Calculated properties

the Ru5Co2(11-20) surface (R-3m, rhombohedral) (4.0 Å slab) was studied in PET-OMat-S (machine-learned potential), where its E_surf equals 2.61 J m-2.
Within optPBE-vdW, Au substituting for Cu (next to 8 Cu and 4 Rh) in Rh2Cu5 (P-1) (1 in 20) is found to have an electronic density of states near the Fermi level (within about 0.4 eV) of 0.969 states/eV per atom.
Nb2CuAl3 (P6_3/mmc, hexagonal) was studied in OFR2, where its calculated VBM–CBM gap equals 0.00 eV.
Within vdW-DF2, neutral interstitial H in BiSF (Pnma, orthorhombic) (24-atom cell, chemical potentials of the pure elements) (remark: doubtful: it includes the strain energy of another functional's geometry) is found to have an E_form of 1.57 eV.